r2SCAN gives hexagonal CePt2Zn3 [P6/mmm, hexagonal] (-3% biaxial strain in (0001), no Poisson relaxation) (remark: doubtful) an energy relative to the unstrained structure of 29.72 meV atom⁻¹ and a half-trace of the in-plane stress tensor (compression negative) of -9.351 GPa.
rev-vdW-DF2 gives orthorhombic In2Te3 [Cmc2_1, orthorhombic] (+0.5% biaxial strain parallel to (001)) an energy relative to the unstrained structure of 0.277 meV atom⁻¹ and a half-trace of the in-plane stress tensor (compression negative) of 0.265 GPa.
MACE-MPA-0 (machine-learned potential) predicts that tetragonal BaSnZrTiO6 [P4mm, tetragonal] (-0.75% biaxial strain parallel to (001)) has an energy relative to the unstrained structure of 0.787 meV atom⁻¹ and a half-trace of the in-plane stress tensor (compression negative) of -1.110 GPa.
PBEsol predicts that Cu4Al [P213] (+1% biaxial strain in the (110) plane) has an energy relative to the unstrained structure of 1.599 meV atom⁻¹ and a half-trace of the in-plane stress tensor (compression negative) of 2.145 GPa.